Computed values

rhombohedral Y2Ir5P2 (space group R-3m)
functional: r2SCAN meta-GGA
rigidity modulus: 99 GPa
Young's modulus (Y): 257 GPa

rhombohedral MgZnTeSe (space group R3m)
functional: r2SCAN+rVV10
rigidity modulus: 19 GPa
Young's modulus (Y): 50 GPa

Mn3PdN antiperovskite
functional: r2SCAN meta-GGA
rigidity modulus: 77 GPa
Young's modulus (Y): 194 GPa

monoclinic Ca4Au5Ge3 (space group Cm)
functional: r2SCAN meta-GGA
rigidity modulus: 33 GPa
Young's modulus (Y): 87 GPa

monoclinic ScP3O9 (space group Cc)
functional: r2SCAN meta-GGA
rigidity modulus: 39 GPa
Young's modulus (Y): 93 GPa

tetragonal Ba2Bi (space group I4/mmm)
functional: r2SCAN+rVV10
rigidity modulus: 16 GPa
Young's modulus (Y): 39 GPa

tetragonal Ra3RuO7 (space group P4/mbm)
functional: r2SCAN meta-GGA
rigidity modulus: 30 GPa
Young's modulus (Y): 79 GPa

Hf15SiO32 (space group P1)
functional: r2SCAN meta-GGA
rigidity modulus: 91 GPa
Young's modulus (Y): 236 GPa

trigonal CaPaF6 (space group P321)
functional: r2SCAN meta-GGA
rigidity modulus: 37 GPa
Young's modulus (Y): 97 GPa

MoI3 (space group P63/mcm)
functional: r2SCAN+U+rVV10
rigidity modulus: 6 GPa
Young's modulus (Y): 16 GPa

rhombohedral Mg2NCl (space group R-3m)
functional: r2SCAN meta-GGA
rigidity modulus: 55 GPa
Young's modulus (Y): 136 GPa

rhombohedral HgInAsSe (space group R3m)
functional: r2SCAN+rVV10
rigidity modulus: 21 GPa
Young's modulus (Y): 55 GPa

orthorhombic GdMo2SiC (space group Cmcm)
functional: r2SCAN meta-GGA
rigidity modulus: 73 GPa
Young's modulus (Y): 193 GPa

rhombohedral Sn3As2Te2S4 (space group R-3m)
functional: r2SCAN+rVV10
rigidity modulus: 26 GPa
Young's modulus (Y): 66 GPa

G-phase Zr6Co16Ge7
functional: r2SCAN meta-GGA
rigidity modulus: 101 GPa
Young's modulus (Y): 255 GPa

orthorhombic YNiAl2 (space group Cmcm)
functional: r2SCAN meta-GGA
rigidity modulus: 65 GPa
Young's modulus (Y): 158 GPa